| Crystal | Symmetry | Method | a-axis lattice constant [Å] | c-axis length [Å] | Crystal density [g/cm³] | Average nearest-neighbor distance [Å] | Shortest Ru–X distance (X in the first shell) [Å] | Distance from Ru to its farthest first-shell neighbor [Å] |
|---|---|---|---|---|---|---|---|---|
| tetragonal barium praseodymium ruthenium oxide Ba2PrRuO6 | #123 | GGA-PBEsol | 5.896 | 4.179 | 7.002 | 2.204 | 1.975 | 2.089 |